[r2SCAN] PPt6Y2 (R-3m, rhombohedral): reflectivity at 450 nm = 57 %, reflectivity at 550 nm = 59 %, reflectivity at 633 nm = 60 %, reflectivity at 650 nm = 61 %
[r2SCAN+U] Np3O12TeTl2 (P-1, triclinic): Np 5f orbital occupancy per atom = 3.6, Np 5f-band center vs. VBM (occupied states) = -1.82 eV, Te 5s orbital occupancy per atom = 0.7, Te 5s-band center vs. VBM (occupied states) = -9.68 eV, Te 5p orbital occupancy per atom = 1.2, Te 5p-band center vs. VBM (occupied states) = -5.88 eV
[r2SCAN+rVV10] C36H36N2O3Zn (C2, monoclinic): electron effective mass in a direction tilted 21 degrees from the c axis = 13 m0, effective mass of electrons at an angle of 5° to [101] = 35 m0
[r2SCAN with spin–orbit coupling] Bi2O2Sr5 (P4/mmm, tetragonal): electronic band gap at the r2SCAN+SOC level = 0.47 eV